DFT results

Q: What does DFT (r2SCAN) give for interstitial N paired with Ru substituting for Mo in Mo (space group Im-3m, #229) (cell with 108 lattice sites, defect–defect distance 3.55 Å, 2 bridging host atoms, N 6-fold coordinated to Mo)?
A: The nearest N–Mo separation is 1.94 Å.